4H-SiC (P63mc), Cl on C's site next to P on C's site, 4H polytype, charge -1, spin 1/2, on the hexagonal site of C and the quasi-cubic site of C, about C1 symmetry, nucleus: C with 4 Si at 1.87 to 1.89 Å, 4.42 Å from the atom with the most spin | r2SCAN on HSE06 geometries (remark: probably depends on the cell's size; in a test radical the isotropic part was over 25% off the all-electron value) | isotropic ¹³C hyperfine coupling a 22.2 MHz | axial ¹³C hyperfine coupling b (A∥ = a + 2b) 1.40 MHz
diamond (carbon), Be at a substitutional site neighboring Si at a substitutional site (Be(C)–Si(C)), charge -1, spin 1/2, about C3v symmetry, nucleus: C with 4 C at 1.53 to 1.55 Å, 4.95 Å from the atom with the most spin, mean of 3 alike | hybrid DFT (HSE06) | isotropic ¹³C hyperfine coupling a 18.4 MHz | axial ¹³C hyperfine coupling b (A∥ = a + 2b) 1.93 MHz | net spin on the atom (in its Voronoi cell) 0.016 electrons | net s spin on the atom (in its PAW sphere) 0.003 electrons | net p spin on the atom (in its PAW sphere) 0.009 electrons